Calculated properties

PBEsol gives a neutral Pt-on-Mo antisite in MoPt2Si3 in Pmc21 (24-atom cell, from the pure elements) an E_f of 1.11 eV. BLYP predicts that the point defect Li_i^{0} in Mg2Si in No. 225 (in the silicon-rich limit, using a cell of 24 atoms) has an E_f of 0.31 eV. PBE gives the point defect V_S^{0} (site 2 of 2) in InGa2AlS6 in No. 146 (relative to the pure elements, supercell of 30 atoms) (remark: doubtful: it includes the strain energy of another functional's geometry) an E_f of 1.80 eV. WC gives a neutral C-on-Si antisite (next to 4 C) in Sn2Si3C4Ge in Cm (30-atom cell, from the pure elements) (remark: doubtful: it includes the strain energy of another functional's geometry) an E_f of 4.87 eV. r2SCAN gives the point defect W_Hf^{0} in HfWN2 in No. 187 (relative to the pure elements, supercell of 36 atoms) an E_f of 3.07 eV. PBE+D4 gives the point defect V_P^{0} (site 4 of 6) in Ga2AlP3 in No. 156 (relative to the pure elements, supercell of 36 atoms) (remark: doubtful: it includes the strain energy of another functional's geometry) an E_f of 3.58 eV. PET-OMat-S (machine-learned potential) predicts that a neutral Ti vacancy in cubic SrTiO3 in Pm-3m (35-atom cell, from the pure elements) has an E_f of 14.55 eV. MACE-MPA-0 (machine-learned potential) gives a neutral Ga vacancy (site 2 of 3) in InGa3Te2S2 in P3m1 (32-atom cell, from the pure elements) (remark: doubtful: it includes the strain energy of another functional's geometry) an E_f of 2.14 eV. WC predicts that the point defect F_i^{0} in rhombohedral GaF3 (in the fluorine-rich limit, using a cell of 32 atoms) (remark: doubtful: it includes the strain energy of another functional's geometry) has an E_f of 1.54 eV. PBEsol gives the point defect S_i^{0} in Ba2Ag2CS in No. 187 (relative to the pure elements, supercell of 24 atoms) an E_f of 2.58 eV. PET-OMat-S (machine-learned potential) predicts that the point defect V_Sr^{0} (17-fold site) in Sr3Zn4Sb4 in No. 12 (relative to the pure elements, supercell of 33 atoms) has an E_f of 1.67 eV. PBE predicts that a neutral Al vacancy (site 1 of 6) in TiTa2NbAl12 in Pmmm (32-atom cell, from the pure elements) has an E_f of 2.17 eV. PBEsol+D3 predicts that the point defect V_Ba^{0} in frankdicksonite (BaF2) (in the barium-rich limit, using a cell of 24 atoms) (remark: doubtful: it includes the strain energy of another functional's geometry) has an E_f of 14.13 eV. LDA predicts that the point defect V_Zr^{0} (next to 5 S and 1 Se) in Zr2Sn2S7Se in No. 8 (relative to the pure elements, supercell of 24 atoms) (remark: doubtful: it includes the strain energy of another functional's geometry) has an E_f of 5.84 eV. PBE predicts that the point defect Si_Ge^{0} in Si4GeC3 in No. 215 (relative to the pure elements, supercell of 32 atoms) has an E_f of -0.41 eV. r2SCAN predicts that a neutral Pb vacancy (6-fold site) in Ni3Pb2S2 in R-3m (28-atom cell, from the pure elements) has an E_f of 1.61 eV. rev-vdW-DF2 predicts that the point defect W_Te^{0} (site 1 of 3) in WMoSTe3 in No. 164 (relative to the pure elements, supercell of 36 atoms) (remark: doubtful) has an E_f of 4.21 eV. PBE gives the point defect V_Ca^{0} in CaCH2O3Cl in No. 12 (relative to the pure elements, supercell of 32 atoms) an E_f of 7.55 eV. PET-OMAD-S (machine-learned potential) predicts that the point defect Al_Ga^{0} in AuGaAl in No. 119 (24-atom supercell at +4.5% equibiaxial strain parallel to (001), pure elements as reservoirs) has an E_f of -0.26 eV. PBEsol gives the point defect Zr_Hf^{0} in a sheet of Hf2ZrS4Te2 (relative to the pure elements, supercell of 36 atoms) an E_f of -0.04 eV. PBE+rVV10L gives the point defect Al_In^{0} (site 3 of 4) in In4GaAlAs6 in No. 1 (relative to the pure elements, supercell of 24 atoms) (remark: doubtful: it includes the strain energy of another functional's geometry) an E_f of -0.69 eV. PBEsol gives the point defect V_C^{0} in Ge3Si2C in No. 44 (relative to the pure elements, supercell of 30 atoms) an E_f of -0.74 eV. MACE-MPA-0 (machine-learned potential) predicts that the point defect N_i^{0} in B6PN5 in No. 157 (relative to the pure elements, supercell of 36 atoms) has an E_f of 3.09 eV. r²SCAN+D3(BJ) predicts that the point defect V_Se^{0} (site 3 of 3) in Hf3ZrS5Se3 in No. 6 (relative to the pure elements, supercell of 36 atoms) has an E_f of 3.73 eV.